Calculated properties

compound & case & functional & remark & result \\
\hline
CoSi$_2$ (cobalt silicide) & [11-2]-oriented open step edge on the (111) face, fluorite structure, unreconstructed, terraces terminated by a complete Si-Co-Si trilayer, single-layer step, from vicinal (597) with terrace width 13.2 Å, third most stable edge termination in PBEsol at mid-range chemical potentials, lowest-coordinated atom 4-fold Co, Si deficit of 1 per period relative to bulk plus terraces & DFT-PBEsol & - & lowering of the step energy by relaxation (per period) 170 meV; number of missing neighbours per period (within 2.76 Å, beyond the terraces') 4; step period 6.51 Å; step height 3.07 Å \\
dehydrated amorphous SiO$_2$ surface exposing strained silicon atoms and bearing 1.4 free OH groups per square nanometer & C atom (in C3H8N; bonded to 2 H, N and C; one of 2 alike) of reacted Hf(NEtMe)4 (split into C6H16HfN2 (on O and Si) and 2 × C3H8N (on Si)), surface coverage 0.69 nm⁻² & r2SCAN ΔSCF on r2SCAN+rVV10 geometries & not checked against measurements; one small patch, and a learned potential made the glass; the surface is metastable, as it has a lower form; other products may be lower & core-level C 1s binding-energy shift (relative to C bonded to 2 H, N and C in gaseous Hf(NEtMe)4) 0.29 eV \\
amorphous In-Zn oxide (In:Zn = 1:2) & O atom (neighbours Zn at 1.96 Å (which has 4 O), Zn at 1.98 Å (4 O), Zn at 1.99 Å (4 O), In at 2.09 Å (5 O)), defect-free, quenched sample 4, 1 eV broadening, energy scale calibrated to ZnO's measured peak & LAK with a full core hole on r2SCAN geometries & not checked against measurements; a learned potential made the glass & peak cross-section of the O K-edge absorption (1st of 3 peaks) 0.83 Mb; peak cross-section of the O K-edge absorption (2nd of 3 peaks) 0.94 Mb; peak cross-section of the O K-edge absorption (3rd of 3 peaks) 0.75 Mb \\
W(110), with half a layer of O in threefold hollows (2×1) & O atom (in O2Ru; bonded to Ru, and to 3 W of the surface) of reacted RuO4 (split into O2Ru (on W) and 2 × O (on W)), coverage 0.88 per nm² & PBEsol ΔSCF on r2SCAN+rVV10 geometries & not checked against measurements; other products may be lower & core-level O 1s binding-energy shift (relative to O bonded to Ru in gaseous RuO4, after adding the adsorbate-free surface's work function) -3.33 eV \\
pristine TiN (100) facet & surface Ti atom (bonded to 5 N, and to Cl of the adsorbate; 0.1 Å above the adsorbate-free surface's top heavy atom; one of 2 alike) beside reacted SOCl2 (split into OS (on Ti) and 2 × Cl (on Ti)), surface coverage 0.86 nm⁻² & PBEsol ΔSCF on r2SCAN+rVV10 geometries & its lab check passed, but had no case like this; its calibration, in a metal, may not carry over; other products may be lower & core-level Ti 2p3/2 binding energy (from the Fermi level, calibrated to one measured line) 455.25 eV \\
gallium nitride (GaN) & technetium dopant on a gallium site, charge +1, spin 1/2, about Cs symmetry, nucleus: Ga with 4 N at 1.94 to 1.98 Å, 3.26 Å from the atom with the most spin & r2SCAN on HSE06 geometries & - & quadrupole coupling eQVzz/h of ⁶⁹Ga 11.1 MHz; net spin on the atom (in its Voronoi cell) 0.008 electrons \\
the reaction Ni(Me-amd)2(g) + 2/5 (CH3)3CNH2(g) → Ni(s) + 16/5 CH3NHCHCH2(g) + 3/5 N2(g) & Me-amd: N,N'-dimethylacetamidinate & CCSD(T) with measured sublimation enthalpies & - & reaction enthalpy at 298 K 1.18 eV \\
bixbyite In$_2$O$_3$ & interstitial silicon ($\mathrm{Si_{i}}$), charge state +4, free-carrier scattering neglected & HSE06 (partly with r2SCAN force constants) + T-matrix and Boltzmann transport & the same calculation in r2SCAN missed its lab check on dopants that give free carriers; the defect's scattering is probably a little low & threshold defect concentration (lowering the lattice thermal conductivity at 300 K by 10%) 1.3e+19 cm⁻³; threshold defect concentration (lowering the lattice thermal conductivity at 300 K by 50%) 2.3e+20 cm⁻³ \\